crystal	symmetry	method	result
Fe(BF₄)₂	C2/m	r²SCAN+U+rVV10 shifted to the HSE06 gap	long-wavelength limit of the optical refractive index n_∞ 1.40; high-frequency dielectric constant ε_∞ 1.97; optical constant n at 589 nm 1.41; optical birefringence (λ → ∞) 0.025; optical anisotropy Δn (589 nm) 0.026; ν_d 110
Sr₂HfZrO₆	Fm3̄m	r²SCAN shifted to the HSE06 gap	long-wavelength limit of the optical refractive index n_∞ 1.96; high-frequency dielectric constant ε_∞ 3.85; optical constant n at 589 nm 2.00; ν_d 39; direct absorption onset at α = 1 μm⁻¹ 5.39 eV; calculated absorption onset energy minus bandgap 0.30 eV